First-principles data

According to r2SCAN+rVV10, the band of the rock of CH3 bonded to N (the 3rd highest in wavenumber of 4 such; 5 modes per cell) at the reacting site after the step O-SiMe3* + SiH(NMe2)3 → O-SiH(NMe2)2* + SiMe3(NMe2) (earlier: SiMe3(NMe2) binds at O-H and loses NMe2 as HNMe2) on (101)-oriented alpha-cristobalite SiO₂ with 4.9 Q3 Si-OH surface sites per nm² (in-plane cell area of 1.6 nm²) (remark: such values missed their lab check in r2SCAN+rVV10; the product may have lower forms) has a lowest harmonic frequency in the band of 1089 cm^-1, a position of the band's highest-lying mode in the harmonic approximation of 1183 cm^-1, a harmonic frequency (E ⊥ surface) of 1132 cm^-1 and a harmonic wavenumber ν̃ probed by an in-plane electric field of 1139 cm^-1.